Simulation summary

Within HSE06 + SOC, negative charge carriers (e⁻) in BaSn2F6 in C2/c is found to have a thermopower at 600 K for a doping level of 1e+18 cm⁻³ of -714 μV K⁻¹, a thermopower at 600 K for a doping level of 1e+19 cm⁻³ of -516 μV K⁻¹, a thermopower at 600 K for a doping level of 1e+20 cm⁻³ of -318 μV K⁻¹ and a thermopower at 600 K for a doping level of 1e+21 cm⁻³ of -127 μV K⁻¹.

Negative charge carriers (e⁻) in ZnRh2Se4 in Fd-3m was studied in r2SCAN + SOC (remark: The undoped crystal's own electrons and holes change the coefficient by 10 μV/K or more up to 10¹⁸ per cm³ at 600 K and up to 10¹⁹ at 900 K, and the second set's often at heavier doping and lower temperature too. Those values hang on the gap, and on giving electrons and holes the same relaxation time. r2SCAN usually makes a gap too narrow. HSE06 gives these bands a gap of 1.17 eV), where its thermopower at 600 K for a doping level of 1e+18 cm⁻³ equals -479 μV K⁻¹, its thermopower at 600 K for a doping level of 1e+19 cm⁻³ equals -400 μV K⁻¹, its thermopower at 600 K for a doping level of 1e+20 cm⁻³ equals -218 μV K⁻¹ and its thermopower at 600 K for a doping level of 1e+21 cm⁻³ equals -100 μV K⁻¹.

Hole carriers in Cs2RbYF6 in Fm-3m was studied in r2SCAN + SOC, where its thermopower at 600 K for a doping level of 1e+18 cm⁻³ equals 902 μV K⁻¹, its thermopower at 600 K for a doping level of 1e+19 cm⁻³ equals 703 μV K⁻¹, its thermopower at 600 K for a doping level of 1e+20 cm⁻³ equals 505 μV K⁻¹ and its thermopower at 600 K for a doping level of 1e+21 cm⁻³ equals 308 μV K⁻¹.

Holes in Al2TiO5 in Cmc21 was studied in r2SCAN + SOC, where its thermopower at 600 K for a doping level of 1e+18 cm⁻³ equals 828 μV K⁻¹, its thermopower at 600 K for a doping level of 1e+19 cm⁻³ equals 630 μV K⁻¹, its thermopower at 600 K for a doping level of 1e+20 cm⁻³ equals 432 μV K⁻¹ and its thermopower at 600 K for a doping level of 1e+21 cm⁻³ equals 241 μV K⁻¹.

Within r2SCAN + SOC, hole carriers in molybdenum trioxide in Pnma is found to have a thermopower at 600 K for a doping level of 1e+18 cm⁻³ of 822 μV K⁻¹, a thermopower at 600 K for a doping level of 1e+19 cm⁻³ of 624 μV K⁻¹, a thermopower at 600 K for a doping level of 1e+20 cm⁻³ of 426 μV K⁻¹ and a thermopower at 600 K for a doping level of 1e+21 cm⁻³ of 231 μV K⁻¹.

Hole carriers in RbLi(NH2)2 in Pnma was studied in HSE06 + SOC, where its thermopower at 600 K for a doping level of 1e+18 cm⁻³ equals 743 μV K⁻¹, its thermopower at 600 K for a doping level of 1e+19 cm⁻³ equals 544 μV K⁻¹, its thermopower at 600 K for a doping level of 1e+20 cm⁻³ equals 346 μV K⁻¹ and its thermopower at 600 K for a doping level of 1e+21 cm⁻³ equals 153 μV K⁻¹.

Within r2SCAN + SOC, hole carriers in delta-Sb2Te (remark: The undoped crystal's own electrons and holes change the coefficient by 10 μV/K or more up to 10¹⁹ per cm³ at 300 K, up to 10²⁰ at 600 K and up to 10²⁰ at 900 K, and the second set's often at heavier doping and lower temperature too. Those values, of which some even have their sign reversed, hang on the gap, and on giving electrons and holes the same relaxation time. r2SCAN usually makes a gap too narrow) is found to have a thermopower at 600 K for a doping level of 1e+18 cm⁻³ of 16 μV K⁻¹, a thermopower at 600 K for a doping level of 1e+19 cm⁻³ of 36 μV K⁻¹, a thermopower at 600 K for a doping level of 1e+20 cm⁻³ of 104 μV K⁻¹ and a thermopower at 600 K for a doping level of 1e+21 cm⁻³ of 35 μV K⁻¹.

Within r2SCAN + SOC, hole carriers in half-Heusler LiGaSi (remark: The undoped crystal's own electrons and holes change the coefficient by 10 μV/K or more up to 10¹⁹ per cm³ at 600 K and up to 10²⁰ at 900 K, and the second set's often at heavier doping and lower temperature too. Those values hang on the gap, and on giving electrons and holes the same relaxation time. r2SCAN usually makes a gap too narrow. HSE06 gives these bands a gap of 0.54 eV) is found to have a thermopower at 600 K for a doping level of 1e+18 cm⁻³ of 155 μV K⁻¹, a thermopower at 600 K for a doping level of 1e+19 cm⁻³ of 309 μV K⁻¹, a thermopower at 600 K for a doping level of 1e+20 cm⁻³ of 173 μV K⁻¹ and a thermopower at 600 K for a doping level of 1e+21 cm⁻³ of 48 μV K⁻¹.

Within r2SCAN + SOC, hole carriers in gamma-manganese tetraphosphide (remark: The undoped crystal's own electrons and holes change the coefficient by 10 μV/K or more up to 10¹⁸ per cm³ at 600 K and up to 10¹⁹ at 900 K, and the second set's often at heavier doping and lower temperature too. Those values hang on the gap, and on giving electrons and holes the same relaxation time. r2SCAN usually makes a gap too narrow. HSE06 gives these bands a gap of 1.70 eV) is found to have a thermopower at 600 K for a doping level of 1e+18 cm⁻³ of 581 μV K⁻¹, a thermopower at 600 K for a doping level of 1e+19 cm⁻³ of 472 μV K⁻¹, a thermopower at 600 K for a doping level of 1e+20 cm⁻³ of 282 μV K⁻¹ and a thermopower at 600 K for a doping level of 1e+21 cm⁻³ of 135 μV K⁻¹.

Within HSE06 + SOC, electrons in 8H-SiC in P63mc is found to have a thermopower at 600 K for a doping level of 1e+18 cm⁻³ of -577 μV K⁻¹, a thermopower at 600 K for a doping level of 1e+19 cm⁻³ of -380 μV K⁻¹, a thermopower at 600 K for a doping level of 1e+20 cm⁻³ of -196 μV K⁻¹ and a thermopower at 600 K for a doping level of 1e+21 cm⁻³ of -58 μV K⁻¹.

Within r2SCAN + SOC, holes in InGeSe3 in P-31m (remark: The undoped crystal's own electrons and holes change the coefficient by 10 μV/K or more up to 10¹⁸ per cm³ at 900 K, and the second set's often at heavier doping and lower temperature too. Those values hang on the gap, and on giving electrons and holes the same relaxation time. r2SCAN usually makes a gap too narrow. HSE06 gives these bands a gap of 1.38 eV) is found to have a thermopower at 600 K for a doping level of 1e+18 cm⁻³ of 683 μV K⁻¹, a thermopower at 600 K for a doping level of 1e+19 cm⁻³ of 484 μV K⁻¹, a thermopower at 600 K for a doping level of 1e+20 cm⁻³ of 287 μV K⁻¹ and a thermopower at 600 K for a doping level of 1e+21 cm⁻³ of 107 μV K⁻¹.

Within r2SCAN + SOC, hole carriers in silver nitrate in R3m is found to have a thermopower at 600 K for a doping level of 1e+18 cm⁻³ of 823 μV K⁻¹, a thermopower at 600 K for a doping level of 1e+19 cm⁻³ of 624 μV K⁻¹, a thermopower at 600 K for a doping level of 1e+20 cm⁻³ of 426 μV K⁻¹ and a thermopower at 600 K for a doping level of 1e+21 cm⁻³ of 232 μV K⁻¹.